| crystal | symmetry | system | theory | remark | result |
|---|---|---|---|---|---|
| amorphous InGaZnO4 | - | O atom (neighbours In at 2.10 Å (which has 5 O), In at 2.22 Å (6 O), In at 2.24 Å (5 O), In at 2.39 Å (6 O)), defect-free, quenched sample 2, 1 eV broadening, energy scale calibrated to ZnO's measured peak | LAK with a full core hole on r2SCAN geometries | not checked against measurements; a learned potential made the glass | O K-edge absorption cross section at the 1st of 4 peaks 1.33 Mb; oxygen K-edge photoabsorption cross section at peak 2 of 4 0.63 Mb; photoabsorption cross-section σ at the 3rd of 4 O K-edge peaks 0.69 Mb; photoabsorption cross-section σ at O K-edge peak 4 of 4 0.33 Mb |
| monoclinic hafnia | P2_1/c | point defect Mo(i), charge +1, spin 1/2, about C1 symmetry, nucleus: O with 3 Hf at 2.03 to 2.12 Å, 2.93 Å from the atom with the most spin | DD-PBE0 on HSE06 geometries | - | a_iso(¹⁷O) -17.7 MHz; anisotropic part b of the ¹⁷O hyperfine interaction (A∥ = a_iso + 2b) -3.63 MHz; quadrupolar coupling constant χ of oxygen-17 0.91 MHz; local spin population from Voronoi analysis 0.032 electrons |
| elementary step cyclo[CH2CH2CH2CH2CH2CH2]* → cyclo[CH2CH2CH2CH2CH2CH]* + H* on the Mo(110) surface | - | - | harmonic transition-state theory on RPBE//rev-vdW-DF2 | the reactant is unbound in this method, so this means little | decadic logarithm of the forward rate coefficient in s⁻¹ at 200 °C 3.6; decadic logarithm of the forward rate coefficient in s⁻¹ at 300 °C 5.1; decadic logarithm of the forward rate coefficient in s⁻¹ at 400 °C 6.2 |
| In-Ga-O in the amorphous phase (In:Ga at. ratio 3:1) | - | In atom (neighbours O at 2.05, 2.10, 2.11, 2.11 and 2.22 Å; nearest metal In at 3.16 Å; 4.99 Å from the defect) at an O vacancy (charge +1; the missing O was bonded to 2 In and 2 Ga; nearest metals Ga at 1.8 Å, Ga at 2.2 Å, In at 2.5 Å, In at 2.6 Å and In at 3.6 Å) | LAK on r2SCAN geometries | a learned potential made the glass; it may ionize in a larger cell; this form is never the stable one in HSE06 | s contribution to the local spin moment in the PAW sphere 0.007 electrons; p-orbital spin population in the atom's PAW sphere 0.003 electrons; spin-up minus spin-down d occupation in the atom's PAW sphere 0.001 electrons |
| CHCHC* → CHC* + CH* on Ru(0001) | - | - | r2SCAN+rVV10//rev-vdW-DF2 | not checked against measurements | reaction energy with each species adsorbed separately -0.38 eV |
| SiO2(101) (α-cristobalite, single SiOH: 4.9 nm⁻²) | - | Al atom (bonded to C and 2 Cl, and to O of the surface) of intact adsorbed AlMeCl2, θ = 0.61 nm⁻² | HSE06 ΔSCF on r2SCAN+rVV10 geometries | its lab check passed, but had no case like this; its calibration, in a metal, may not carry over | Al 2p3/2 binding energy (referenced to the vacuum level of the adsorbate-free surface, calibrated to one measured line) 80.19 eV |
| silicon (100) (clean p(2×2) buckled-dimer starting surface, added fluorine coverage 13.5 nm⁻²) | - | one impact of a neutral 25 eV Ar atom, incident along the normal, on a line that passes 1.99 Å from F 0.9 Å above the top and 1.23 Å from F 0.2 Å below the top, slab at 0 K | RPBE on r2SCAN geometries | not checked against measurements; one trajectory, not a mean | ΔE from the pre-impact slab and free projectile to the relaxed slab and everything that left it, at rest 4.16 eV |
| (100)-oriented Si0.5Ge0.5 with a bare surface (tilted dimers, p(2×2) superstructure) | - | N atom (bonded to 2 C, and to Si of the surface) of intact adsorbed pyridine, θ = 0.82 nm⁻² | PBEsol ΔSCF on r2SCAN+rVV10 geometries | not checked against measurements; one random arrangement of the alloy; less sure, as electrons probably drifted into a level that the hole pulls down | core-level N 1s binding-energy shift (relative to N bonded to 2 C in gaseous pyridine) 0.56 eV |